Within r²SCAN, Ir4Pt2Al3Co3 (I4/mmm, No. 139) (remark: doubtful: it relaxed to a cell whose proportions differ from the given one's by over 8%) is found to have an E_mix (ref. Ir2PtAl3 and Ir2PtCo3, both P4/mmm) of 17.08 meV atom⁻¹, a Poisson's ratio (Voigt–Reuss–Hill average) of 0.364, a longitudinal wave speed c_L in a polycrystal of 4.740 km s⁻¹, a v_t (polycrystal) of 2.189 km s⁻¹ and a Debye temperature (elastic) of 308.4 K.